First-principles data

formula & system & theory & remark & ⁶⁹Ga nuclear quadrupole coupling eQV_zz/h [MHz] & EFG asymmetry parameter η & spin-up minus spin-down electron count in the atom's Voronoi cell [electrons] & site-projected net spin of s character (PAW sphere) [electrons] & PAW-sphere p spin population of the atom [electrons] & N$_{d}$↑ − N$_{d}$↓ in the atom's PAW sphere [electrons] \\
\hline
hexagonal GaN & Mg dopant on a Ga site, charge 0, spin 1/2, about C1 symmetry, nucleus: Ga with 4 N at 1.94 to 1.95 Å, 4.85 Å from the atom with the most spin & HSE06 hybrid DFT & may not be the lowest state of this charge; the cell is far too small for this state & 2.37 & 0.64 & -0.001 & -0.001 & -0.001 & 0.002 \\